DFT results

At the DFT (PBE) level, L12 Pt3In [Pm-3m] shows a D(E_F) of 0.862 states/eV per atom and an average Fermi velocity of 3.723 10⁵ m/s.

According to DFT (PBE), ordered W0.4Mo0.6N [P-6m2, No. 187] (remark: doubtful) has a D(E_F) of 0.608 states/eV per atom.

According to DFT-LDA, Al [I4/mmm, No. 139] has a D(E_F) of 0.449 states/eV per atom, an average Fermi velocity of 14.97 10⁵ m/s and a ΔE vs. FCC of 74.78 meV/atom.

According to DFT (PBE), corundum-type Ti2O3 has a D(E_F) of 0.413 states/eV per atom.